Simulation summary

[transition-state theory on r²SCAN+rVV10] mono-H-terminated Si(100)-(2×1) (one H bonded to each dimer atom), etch step (*Si)2(*SiH)SiH + MeOH(g) → (*Si)2(*SiH)Si(OCH3) + H2(g) (MeOH replacing H), 1.18 nm² cell (remark: this method missed its lab check on barriers): log10 of the reaction rate per free site (s⁻¹) from the gas at 1 Torr and 25 °C = -17.1, log10 of the reaction rate per free site (s⁻¹) from the gas at 1 Torr and 250 °C = -9.1, log10 of the reaction rate per free site (s⁻¹) from the gas at 1 Torr and 600 °C = -4.7, log10 of the first-order rate constant in s⁻¹ for reaction of the adsorbed reactant at 25 °C = -11.0, log10 of the first-order rate constant in s⁻¹ for reaction of the adsorbed reactant at 250 °C = -1.4, log10 of the first-order rate constant in s⁻¹ for reaction of the adsorbed reactant at 600 °C = 3.7
[transition-state theory on ωB97M-V//r²SCAN+rVV10] amorphous SiO2 with 4.1 OH per nm², reaction O-SiHMe(OEt)* + H2O → O-SiHMe(OH)* + EtOH (co-reactant's ligand exchange; following O-H* + SiHMe(OEt)2 → O-SiHMe(OEt)* + EtOH; the grafted Si is bonded to one O of the surface), 1.45 nm² cell (remark: r2SCAN+rVV10 missed its lab check on barriers; one patch of a glass that a learned potential made): log10 of the reaction rate per free site in s⁻¹ from the gas at 1 Torr and 100 °C = -6.9, log10 of the reaction rate per free site in s⁻¹ from the gas at 1 Torr and 200 °C = -5.2, log10 of the reaction rate per free site in s⁻¹ from the gas at 1 Torr and 300 °C = -4.1, log10 of the reaction rate per free site in s⁻¹ from the gas at 1 Torr and 400 °C = -3.3, log₁₀ of the first-order rate constant for reaction from the adsorbed state, in s⁻¹, at 100 °C = -1.9, log₁₀ of the first-order rate constant for reaction from the adsorbed state, in s⁻¹, at 200 °C = 0.9
[transition-state theory on HSE06-D3(BJ)//r²SCAN+rVV10] (100) surface of Si₀.₅Ge₀.₅ in the 2×1 reconstruction with one F at each end of every dimer, etch step (*Ge)(*GeF)(*Si)SiF + HF(g) → (*GeF)(*Si)SiF2 + *GeH (HF breaking the Si-Ge back bond), at the Si that starts bonded to F at 1.59, Si at 2.35, Ge at 2.39 and Ge at 2.47 Å, whose 2.39 Å bond breaks, 1.22 nm² cell (remark: r2SCAN+rVV10 missed its lab check on barriers; one random arrangement of the alloy): log10 of the reaction rate per free site in s⁻¹ from the gas phase at 1 Torr and 25 °C = -16.6, log10 of the reaction rate per free site in s⁻¹ from the gas phase at 1 Torr and 250 °C = -8.2, log10 of the reaction rate per free site in s⁻¹ from the gas phase at 1 Torr and 600 °C = -3.6, base-10 logarithm of the first-order rate constant in s⁻¹ for reaction of the adsorbed reactant at 25 °C = -14.0, base-10 logarithm of the first-order rate constant in s⁻¹ for reaction of the adsorbed reactant at 250 °C = -2.6, base-10 logarithm of the first-order rate constant in s⁻¹ for reaction of the adsorbed reactant at 600 °C = 3.4
[transition-state theory on r²SCAN+rVV10] (0001) surface of β-Si₃N₄ covered by 6.0 NH₂ and 6.0 NH per nm², reaction N-Ti(NMe2)3* + NH3 → N-Ti(NH2)(NMe2)2* + HNMe2 (co-reactant's ligand exchange; following N-H* + Ti(NMe2)4 → N-Ti(NMe2)3* + HNMe2; the grafted Ti is bonded to one NH of the surface), 1.50 nm² cell (remark: this method missed its lab check on barriers): log10 of the reaction rate per free site in s⁻¹ from the gas at 1 Torr and 100 °C = -2.5, log10 of the reaction rate per free site in s⁻¹ from the gas at 1 Torr and 200 °C = -1.5, log10 of the reaction rate per free site in s⁻¹ from the gas at 1 Torr and 300 °C = -0.8, log10 of the reaction rate per free site in s⁻¹ from the gas at 1 Torr and 400 °C = -0.3, log₁₀ of the first-order rate constant for reaction from the adsorbed state, in s⁻¹, at 100 °C = 3.7, log₁₀ of the first-order rate constant for reaction from the adsorbed state, in s⁻¹, at 200 °C = 5.7